Computed values

- bare Ge(100) p(2×2) surface with tilted dimers, surface Ge atom (bonded to 3 Ge, and to B of the adsorbate; 0.3 Å below the adsorbate-free surface's top heavy atom) beside reacted B2H6 (rearranged), coverage 0.78 × 10¹⁴ cm⁻²: HSE06 ΔSCF on r2SCAN+rVV10 geometries (remark: its lab check passed, but had no case like this; a 3p hole stands in for the 3d one; other products may be lower) BE(Ge 3d5/2) relative to E_vac of the surface prior to adsorption (single-line experimental calibration) 33.63 eV, Ge 3d5/2 CLS relative to the substrate component -0.19 eV
- bare Si₀.₅Ge₀.₅(100) slab with surface dimers buckled in a p(2 × 2) pattern, surface Ge atom (bonded to Si and 3 Ge; 1.5 Å below the surface's top heavy atom; one of 3 alike): PBEsol ΔSCF on r2SCAN+rVV10 geometries (remark: one random arrangement of the alloy; a 3p hole stands in for the 3d one) Ge 3d5/2 ionization potential (IP, relative to vacuum, aligned to one experimental line) 33.83 eV, Ge 3d5/2 CLS relative to the substrate component -0.10 eV